Task: estimate the SCAN+rVV10 result for a neutral Cu-on-Ir antisite in NbIrCu4 (F-43m) (24-atom cell, from the pure elements) (remark: doubtful: it includes the strain energy of another functional's geometry).
Answer: formation energy E$_f$ 1.57 eV

Q: What does LAK give for MgYCo$_4$ (F$\bar{4}$3m, #216) (remark: doubtful: it includes the strain energy of another functional's geometry)?
A: The formation energy is -0.05 eV atom⁻¹.

Q: What does rev-vdW-DF2 give for TeSe$_3$O$_8$ (Pm, #6)?
A: The hole conductivity effective mass (directional harmonic mean) is 2.052 mₑ and the 50th-percentile optical transition energy is 6.098 eV.

Q: What does SevenNet-l3i5 (machine-learned potential) give for YLuCu$_4$O$_8$ (I$\bar{4}$, #82)?
A: The bulk modulus K is 164 GPa.

Task: estimate the evGW0@r²SCAN result for Mg$_2$Pb$_3$GeSn$_2$Se$_8$ (C2/m, #12).
Answer: calculated band gap E$_g$ 0.57 eV

Task: estimate the r²SCAN+SOC result for Na$_2$ThAs$_2$ (P$\bar{3}$m1, #164) (remark: doubtful: it includes the strain energy of another functional's geometry).
Answer: formation energy -1.06 eV atom⁻¹

Task: estimate the HSE result for Sr3In2As4 (C2/m).
Answer: minimum nearest-neighbour distance 2.584 angstrom

Q: What does HISS give for a (10$\bar{1}$0)-oriented EuCdSn surface (P6$_3$mc, #186) (t$_{film}$ = 16.9 Å)?
A: The magnetization M is 2.43 μB/atom.

Task: estimate the r²SCAN+SOC result for W$_6$Ag (R$\bar{3}$, #148).
Answer: density of states N(E) averaged over approximately E$_F$ ± 0.2 eV 0.456 states/eV per atom

Q: What does HISS give for Mo$_3$S$_5$Te (Cm, #8)?
A: The calculated band gap E$_g$ is 1.55 eV.

Task: estimate the GGA-PBEsol result for a (100)-oriented V$_4$Ru$_4$Ni$_5$ surface (I4/m, #87) (t$_{film}$ = 9.2 Å).
Answer: surface energy γ 3.12 J/m2

Task: estimate the rVV10 result for a sheet of Ni$_5$AsTe$_2$ (I4/mmm, #139) (3 monolayers).
Answer: calculated band gap E$_g$ 0.00 eV

Task: estimate the r²SCAN+SOC result for a (100)-oriented Y$_2$PdGe$_2$ surface (P4/mbm, #127) (t$_{film}$ = 10.1 Å).
Answer: work function φ 3.21 eV

Q: What does HSEsol give for a substitutional Se impurity at the S site (next to 4 Ba and 2 La) in Ba$_5$La$_3$S$_8$ (R$\bar{3}$m, #166) (1 out of 16)?
A: The density of states N(E) averaged over approximately E$_F$ ± 0.4 eV is 0.269 states/eV per atom.

Task: estimate the HSE result for a (10$\bar{1}$0)-oriented MgCuP surface (P6$_3$mc, #186) (t$_{film}$ = 10.2 Å).
Answer: calculated band gap E$_g$ 0.24 eV

Q: What does PET-MAD-S 1.6 (machine-learned potential) give for full-Heusler TiRu$_2$Si?
A: The formation energy is -0.98 eV atom⁻¹.